Within r2SCAN ΔSCF on r2SCAN+rVV10 geometries, a surface Ru atom (bonded to 2 H and 9 Ru; 0.1 Å above the adsorbate-free surface's top heavy atom) beside intact adsorbed H2 on pristine ruthenium (0001) substrate (0.99 nm⁻² coverage) (remark: partly dissociated, with a bond stretched by over 18%; at best metastable, as a reacted form is lower) is found to have a binding energy of the Ru 3d5/2 photoemission line (zero at the Fermi level, calibrated using one measured line) of 279.80 eV, a binding energy offset of the ruthenium 3d5/2 photoemission peak from the substrate's own peak of -0.20 eV, an initial-state component of the Ru 3d5/2 binding energy shift with respect to the substrate line of -0.28 eV and a Ru 3d5/2 core-level shift from the substrate line (final-state part only) of 0.08 eV.